[ωB97M-V//ωB97X-D3(BJ)] the gas-phase dissociation Ta(SiMe3)Cl4 → Ta(SiMe3)Cl3 + Cl (remark: not checked against measurements): bond dissociation energy at 0 K = 3.86 eV
[r2SCAN+rVV10] pristine Cu(111), bis(tert-butylimido)bis(dimethylamido)molybdenum adsorbed, 1.48 nm² cell: change in the cell's dipole moment on adsorption (positive if its positive end points outward) = 1.43 e Å, change in work function on adsorption = -1.74 eV, zero-point correction to the adsorption energy = 0.04 eV, harmonic entropy of adsorption (250 °C, 1 bar) = -283 J/(mol K)
[r2SCAN] non-crystalline In–Ga–Zn oxide with [In]:[Ga]:[Zn] = 1:1:2, Zn atom (bonded to 4 O; 3.74 Å from the defect) at interstitial H (charge +1; as a hydroxyl; nearest metals In at 2.5 Å, In at 2.6 Å, Zn at 2.7 Å, In at 2.8 Å and Zn at 2.8 Å) (remark: not checked against measurements; a learned potential made the glass; without the cell's charged background, about 0.2 eV higher per unit of positive charge; with the core hole its sign may differ): initial-state Zn 1s binding-energy shift (relative to its element's mean in the defect-free film) = -0.21 eV, initial-state Zn 1s binding-energy shift (relative to the same atom without the defect) = 0.10 eV
[r2SCAN ΔSCF on r2SCAN+rVV10 geometries] (111) surface of iridium with 25% of its fcc hollows occupied by oxygen in a 2×2 superstructure, Cl atom (bonded to Al, and to Ir of the surface) of intact adsorbed AlMe2Cl, coverage 0.98 per nm² (remark: its lab check passed, but had no case like this; at best metastable, as a reacted form is lower): core-level Cl 2p3/2 binding energy (from the Fermi level, calibrated to one measured line) = 198.17 eV
[PBEsol on r2SCAN+rVV10 geometries] bulk antipolar orthorhombic (Pbca) ZrO2 (remark: not checked against measurements): energy relative to the bulk monoclinic (P21/c) phase = 41.0 meV per cation
[PBEsol on HSE06 geometries] wurtzite gallium nitride, boron atom occupying a gallium lattice site neighboring a nitrogen self-interstitial, charge 0, spin 1/2, about Cs symmetry, nucleus: Ga with 4 N at 1.91 to 1.95 Å, 3.64 Å from the atom with the most spin, mean of 2 alike (remark: the isotropic part lacks core polarization): isotropic ⁶⁹Ga hyperfine coupling a = 16.8 MHz, axial ⁶⁹Ga hyperfine coupling b (A∥ = a + 2b) = 1.25 MHz
[PBEsol] silicon (100)-(2×1) surface with one OH group and one hydrogen atom per dimer and the groups lined up on one side of the row, band of the N-C stretch of CH3 bonded to N (mixed with the C-C stretch of CH3 bonded to C; the lower in wavenumber of 2 such; 3 modes per cell) at the reacting site after the step O-H* + Hf(NEtMe)4 → O-Hf(NEtMe)3* + HNEtMe, 1.2 nm² cell (remark: not checked against measurements; the product may have lower forms): infrared intensity (per cell, field normal to the surface) = 4.7 km/mol
[r2SCAN] wz-AlN:Ca,Hf with 4.17% Ca and 4.17% Hf as percentages of all cation sites, stress-free, one quasi-random Al44Ca2Hf2N48 cell: static permittivity perpendicular to c (at fixed strain) = 8.21, static permittivity along c (at fixed strain) = 10.13
[HSE06] interstitial O2 molecule in In2O3 (amorphous), at a site beside a void where it rests at charge 0 as a triplet O2 molecule, with O bonded to no metal, and O bonded to no metal, Fermi level at the conduction band minimum, against O2 gas (remark: a learned potential made the glass; not checked against measurements, and a related check on crystals missed; without dispersion; one site in one model): formation energy (charge 0) = 1.35 eV, formation energy (charge -1) = 0.61 eV, formation energy (charge -2) = 0.32 eV
[r2SCAN+rVV10] OH-containing amorphous SiO2 (OH/Si molar ratio 1/6, cell composition Si36O75H6), reaction Si-OH + HCl → Si-Cl + H2O of one molecule with one Si-OH bond, at one 1.62 Å bond picked for a low transition state, with the attacked Si bonded to 4 O, and the leaving O to 1 H and 1 Si at an angle of 118° to the bond (remark: not checked against measurements; the glass is a bond-switching model): energy of the molecule beside the bond before it reacts (relative to the free gas and the empty glass) = -0.53 eV
[a collision-limit estimate on PBE0-D3(BJ)] gas-phase reaction SiMe3(OPh) → SiMe3 + OPh (remark: not checked against measurements): log10 of an upper bound on the high-pressure rate constant in s⁻¹ (200 °C) = -24.6, log10 of an upper bound on the high-pressure rate constant in s⁻¹ (300 °C) = -16.9, log10 of an upper bound on the high-pressure rate constant in s⁻¹ (400 °C) = -11.4
[r2SCAN + T-matrix and Boltzmann transport] rutile tin dioxide (space group No. 136), tantalum atom occupying a tin lattice site, charge +1, no free-carrier scattering, 1e20 defects/cm³, averaged over directions (remark: this method missed its lab check on dopants that give free carriers): lattice thermal conductivity at 300 K (with only the defect's mass change) = 42.4 W/(m K)
[r2SCAN+rVV10] Si0.5Ge0.5(100)-(2×1) slab with one H adsorbed on each atom of the surface dimers, reaction Ge-H* + Si2H6 → Ge-SiH3* + SiH4, 1.22 nm² cell (remark: not checked against measurements; one random arrangement of the alloy): reaction energy (from the separated reactants to the adsorbed products) = -0.59 eV, reaction energy (from the separated reactants to the separated products) = -0.41 eV, desorption energy of the gaseous product = 0.18 eV
[transition-state theory on ωB97M-V//r2SCAN+rVV10] amorphous Al2O3 surface with an OH density of 7.2 nm⁻², tetrakis(dimethylamido)hafnium adsorbed on a full inhibitor layer of acetylacetone (enol) (bound by Hacac + OH* → C5H7O2* + H2O; 3.6 per nm²), less one molecule per cell,, 1.11 nm² cell (remark: not checked against measurements; one patch of a glass that a learned potential made; the slab has a lower form; with estimated vibrations): Arrhenius activation energy of molecular desorption (250 °C) = 0.85 eV, log10 of the rate constant of molecular desorption in s⁻¹ (150 °C) = 8.9, log10 of the rate constant of molecular desorption in s⁻¹ (250 °C) = 10.9, log10 of the rate constant of molecular desorption in s⁻¹ (350 °C) = 12.2
[r2SCAN] near-interface V_O in a HfO2/SiO2/Si(110) heterostructure, 2.5 Å into the amorphous SiO2 from interface 1, the upper (110) face of Si against SiO2, at a site bonded to 2 Si (remark: one site in one model; not converged with the cell's size; the same calculation in HSE06 missed its lab check): effective correlation energy U (charge +1) = -3.19 eV
[ωB97M-V/C-PCM//B3LYP-D4] HF-induced aluminum–nitrogen bond cleavage in [Al(OH)3–NH2]⁻(aq) (a molecular model of AlN under basic conditions), 3 further explicit waters, etchant at 1 mol/L, a path on which the metal first binds the new group (remark: this method missed its lab check; includes the metal's uptake of water; the metal may hold too few waters): Gibbs energy of the reactant complex relative to the separated reactants (25 °C) = -63.1 kJ/mol, Gibbs energy of the first transition state relative to the separated reactants (Al-F forms, 25 °C) = -55.8 kJ/mol, Gibbs energy of the intermediate relative to the separated reactants (with the bond whole and a new group other than water on the metal, 25 °C) = -110.3 kJ/mol, Gibbs energy of the second transition state relative to the separated reactants (Al-N breaks, 25 °C) = -102.2 kJ/mol, Gibbs energy of the product complex relative to the separated reactants (25 °C) = -115.0 kJ/mol
[optB88-vdW//rev-vdW-DF2] reaction of adsorbed cyclo[CCCH2CH2CHCHCH2CH] with adsorbed O to adsorbed cyclo[CCCH2CH2CCHCH2CH] and OH on Ru(0001) (remark: not checked against measurements): reaction energy (each species adsorbed separately) = 0.59 eV
[r2SCAN+rVV10] NEt3 adsorbed on amorphous SiO2 with 4.1 F per nm², coverage 0.69 per nm², intact (remark: one small patch, and a learned potential made the glass; the surface is metastable, as it has a lower form): shortest nonbonded distance from adsorbate H to surface Si = 2.90 Å
[r2SCAN-D4//ωB97X-D3(BJ)] the gas-phase dissociation SnHEt2 → SnEt2 + H (remark: not checked against measurements): bond dissociation energy at 0 K = 2.09 eV
[r2SCAN+rVV10//rev-vdW-DF2] reaction RuCp2* + H* → Ru(Cp)* + CpH* on Ru/Si-terminated CsCl-type RuSi(110) (remark: the same calculation in rev-vdW-DF2 missed its lab check; the path may rise further; only an estimate, as no saddle converged): activation barrier from the separately adsorbed reactants = 0.19 eV
[ωB97M-V//ωB97X-D3(BJ)] gas-phase EI fragmentation pathway Sb(SiH3)3 + e⁻ → [Sb(SiH3)2]⁺ + SiH3 + 2e⁻ (remark: not checked against measurements): thermochemical threshold energy at 0 K = 10.52 eV
[ωB97M-V//ωB97X-D3(BJ)] gas-phase dissociation Hhfac⁺ → CF3CCHC(O)CF3 + OH⁺, parent molecule: hexafluoroacetylacetone (enol) (remark: not checked against measurements): dissociation energy at 0 K = 8.02 eV
[r2SCAN] LiGe (space group I41/amd): lattice constant a = 4.034 Å, lattice constant c = 23.174 Å; vs experimental value: a = 4.053, c = 23.282 Å (high-pressure phase, powder)
[DD-r2SCAN] tetragonal germanium dioxide, arsenic atom occupying a germanium lattice site neighboring the oxygen vacancy, in its lowest form at each charge (remark: its two charges lie on unlike sites or axes; not checked against measurements): transition level above valence band (+1/-1) = 4.41 eV, pressure coefficient of the transition level's height above the valence band (+1/-1) = 10 meV/GPa, pressure coefficient of the transition level's depth below the conduction band (+1/-1) = 43 meV/GPa
[HSE06 on r2SCAN geometries] a-InGaZnO4, O atom (bonded to 3 In and 1 Zn; 3.11 Å from the defect) at an O vacancy holding two H (charge +2; as one H on metal and a hydroxyl; the missing O was bonded to 2 In and 1 Zn; nearest metals In at 2.0 Å, In at 2.3 Å, Zn at 2.7 Å, Ga at 3.4 Å and Ga at 3.6 Å) (remark: such values missed their lab check; a learned potential made the glass; the structure isn't a minimum in HSE06): quadrupole coupling C_Q of ¹⁷O = -1.43 MHz
[transition-state theory on rev-vdW-DF2//r2SCAN+rVV10] clean TiN (100) facet, MoOCl4 adsorbed on a full inhibitor layer of ethanol (bound by EtOH → C2H5O* + ½ H2; 6.7 per nm²), 1.78 nm² cell, gas at 10 Pa (remark: not checked against measurements; each molecule is taken to wait as the bound ion; the adsorbed precursor is ionized, so this holds only at about one per cell; with estimated vibrations): log10 of the equilibrium fractional coverage by the intact molecule, ignoring reactions (400 °C) = -3.0
[r2SCAN] iridium monosilicide (space group No. 62), silicon self-interstitial (remark: not checked against measurements; the perfect crystal would probably distort at 0 K; the crystal distorts easily, so it may depend on the cell): migration volume (along b) = 0.9 Å³, Vineyard attempt frequency (along b) = 2.1 THz, magnitude of the saddle's imaginary frequency (along b) = 3.9 THz
[r2SCAN-D4//PBE0-D3(BJ)] gas-phase reaction Sn(NEtMe)2 → Sn(NHMe)(NEtMe) + C2H4 (remark: not checked against measurements): activation enthalpy at 298 K (one step) = 251.7 kJ/mol
[a collision-limit estimate on ωB97M-V//PBE0-D3(BJ)] gas-phase reaction Pt(thd)2 → Pt(thd) + thd, thd: 2,2,6,6-tetramethyl-3,5-heptanedionato (remark: not checked against measurements): log10 of an upper bound on the high-pressure rate constant in s⁻¹ (200 °C) = -28.0, log10 of an upper bound on the high-pressure rate constant in s⁻¹ (300 °C) = -18.9, log10 of an upper bound on the high-pressure rate constant in s⁻¹ (400 °C) = -12.6
[B2GP-PLYP-D3(BJ)//ωB97X-D3(BJ)] the gas-phase dissociative electron attachment e⁻ + NbF4(NHMe) → NbF4 + NHMe⁻ (remark: not checked against measurements): thermochemical threshold energy at 0 K = 3.06 eV
[r2SCAN on r2SCAN+rVV10 geometries] clean (110)-oriented RuAl surface, reacted HCl (split into Cl (on Al and Ru) and H (on Ru)), coverage 1.00 per nm² (remark: other products may be lower): work function with the adsorbate = 4.83 eV
[HSE06 on r2SCAN geometries] amorphous oxide of In and Zn in the atomic ratio 1:2, Zn atom (bonded to 4 O; 3.58 Å from the defect) at interstitial H (charge -1; as a hydroxyl; nearest metals Zn at 2.5 Å, Zn at 2.5 Å, Zn at 2.6 Å, Zn at 2.6 Å and In at 2.7 Å) (remark: such values missed their lab check; a learned potential made the glass; it may ionize in a larger cell; metals trap two of the electrons, and in HSE06 such forms are almost never as stable as charge +1): quadrupole coupling C_Q of ⁶⁷Zn = 20.9 MHz